First-principles data

[PBE0-D3(BJ)//ωB97X-D3(BJ)] gas-phase dissociative ionization e⁻ + InMe3(PMe3) → InMe2(PMe3) + CH3⁺ + 2 e⁻ (remark: not checked against measurements): thermochemical onset at 0 K = 12.69 eV
[B2GP-PLYP-D3(BJ)//ωB97X-D3(BJ)] formation of the HfCl3⁺/Cl⁻ ion pair in electron collisions with free HfCl4 molecules (remark: not checked against measurements): thermochemical onset at 0 K = 9.50 eV
[PBE0-D3(BJ)//ωB97X-D3(BJ)] gas-phase DEA reaction ZrFCl2 + e⁻ → ZrCl2⁻ + F (remark: not checked against measurements): thermochemical onset at 0 K = 5.41 eV
[CCSD(T)//ωB97X-D3(BJ)] gas-phase dissociative ionization e⁻ + dmbd → CH3C(CH2)C(CH)CH3 + H⁺ + 2 e⁻, parent molecule: 2,3-dimethyl-1,3-butadiene: thermochemical onset at 0 K = 18.35 eV
[B2GP-PLYP-D3(BJ)//ωB97X-D3(BJ)] the gas-phase dissociative electron attachment e⁻ + Nb(NtBu)(NEt2) → Nb(NEt2)⁻ + NtBu (remark: not checked against measurements; a ground state's spin is unsure; spin-contaminated): thermochemical onset at 0 K = 5.02 eV
[B2GP-PLYP-D3(BJ)//ωB97X-D3(BJ)] the gas-phase dissociative ionization e⁻ + ZrCl4(AsH3) → ZrCl3(AsH3)⁺ + Cl + 2 e⁻ (remark: not checked against measurements): thermochemical onset at 0 K = 11.17 eV
[r2SCAN-D4//ωB97X-D3(BJ)] gas-phase dissociative electron attachment e⁻ + CuCp2 → CuCp + Cp⁻ (remark: not checked against measurements): thermochemical onset at 0 K = 0.76 eV
[ωB97M-V//ωB97X-D3(BJ)] gas-phase dissociative ionization e⁻ + Rh(MeCp)(CO)2 → Rh(CO)2 + MeCp⁺ + 2 e⁻ (remark: not checked against measurements; a ground state's spin is unsure): thermochemical onset at 0 K = 11.69 eV